Calculated properties

formula, symmetry, system, theory, remark, result, lab value
Zr3O2, R-3c, "(10-11) surface, 13.8 Å film", MS-PBEl, -, density of states within about 0.2 eV of the Fermi level 0.453 states/eV per atom, -
MoCo2, "P63/mmc, No. 194", -, MACE-MPA-0 (machine-learned potential), -, volume 12 Å³ per atom, -
ordered Zr0.5Ti0.5GeO4, "P2, No. 3", "Ge-site Pd (Pd_Ge) (site 1 of 2), substituted fraction x = 1/4", hybrid DFT (HSE06), doubtful: it includes the strain energy of another functional's geometry, substitution energy 4.5 eV, -
NbWMo2Si8, "I4/mmm, No. 139", "neutral vacancy on the Si sublattice (V_Si) (next to 1 Mo, 2 Nb, 5 Si and 2 W), supercell of 24 atoms", SCAN+rVV10, -, density of states within about 0.4 eV of the Fermi level 0.373 states/eV per atom, -
Ti2Mo, "I4/mmm, No. 139", -, DFT (r2SCAN), -, lattice constant a 3.216 Å; lattice constant c 9.539 Å; density 6.454 g/cm³; mean distance to the nearest neighbour 2.693 Å; shortest distance between two atoms 2.693 Å, -
Pt2NiCu5, P-4m2, -, DFT (r2SCAN), "doubtful: the cells may be in different spin or electronic states, so their differences needn't come from the stated change", density of states within about 0.4 eV of the Fermi level 0.671 states/eV per atom, -
ditungsten boride, "I4/mcm, No. 140", "W-site Ge (Ge_W), substituted fraction x = 1/16", AM05, -, density of states within about 0.4 eV of the Fermi level 0.498 states/eV per atom, -
La2Sb, "P4/nmm, No. 129", "(101) face, slab thickness = 4.1 Å", DFT (PBEsol), -, work function 2.8 eV, -
ordered YNiAl1.5Ga0.5, "Cm, No. 8", -, DFT (r2SCAN), -, bulk modulus 97 GPa, -
SnSSe, P2/m, "sheet, 1 layer", r2SCAN+D3(BJ), -, cleavage energy 0.3 J/m², -
ScAgSn, P63mc, "(10-10) surface, 3.9 Å film", DFT (LDA), -, work function 4.4 eV, -
Ag9Cu, "P4/m, No. 83", "(101) face, slab thickness = 10.1 Å", DFT (PBEsol), -, density of states within about 0.2 eV of the Fermi level 0.306 states/eV per atom, -
BaCuSi, "P-6m2, No. 187", "(11-20) face, slab thickness = 12.3 Å", AM05, -, work function 2.3 eV, -
MgGa, P-6m2, -, r2SCAN+SOC, -, density of states within about 0.2 eV of the Fermi level 0.342 states/eV per atom; mean Fermi velocity 12.76 10⁵ m/s, -
Sn3Ge3Si2, Pm, "In substituting for Sn (next to 3 Ge and 1 Sn), 1 in 12", SG4, -, density of states within about 0.4 eV of the Fermi level 0.144 states/eV per atom, -
YTi2Rh2, "I4/mmm, No. 139", "neutral vacancy on the Rh sublattice (V_Rh), 25-atom host supercell, chemical potentials taken from the elemental phases", DFT (PBEsol), -, formation energy 3.4 eV, -
PdGeBi, C2/m, "(100) surface, 4.4 Å film", DFT (PBEsol), -, density of states within about 0.2 eV of the Fermi level 0.465 states/eV per atom, -
LaCuO3, P21/c, "neutral O vacancy (site 3 of 3), 40-atom cell, from the pure elements", SevenNet-0+D3(BJ) (machine-learned potential), -, formation energy 1.0 eV, -
WAlO4, "C2/m, No. 12", -, DD-RSH-CAM, -, calculated widest gap near the Fermi level 3.042 eV; calculated gap between filled and empty levels 3.042 eV, -
biphosphammite (H6PNO4), -, -, hybrid DFT (HSE06), -, calculated widest gap near the Fermi level 7.508 eV; calculated gap between filled and empty levels 7.508 eV, optical gap 6.8 eV (approximate one-photon absorption edge)
Mg4Ag3, "I4/mmm, No. 139", "(100) face, slab thickness = 6.6 Å", DFT (PBEsol), -, work function 3.4 eV, -
geikielite (magnesium titanate), "R-3, No. 148", "Ti-site Cu (Cu_Ti), 7.14% Cu doping", hybrid DFT (HSE06), -, net spin moment of the cell 1 μB, -
SnGeBi4Se8, Cm, "sheet, 1 layer", r2SCAN+D3(BJ), -, formation energy -0.3 eV per atom, -
Ni2PTe2, "P63/mmc, No. 194", "Ni-site Pt (Pt_Ni), substituted fraction x = 1/12", rVV10, -, density of states within about 0.4 eV of the Fermi level 0.640 states/eV per atom, -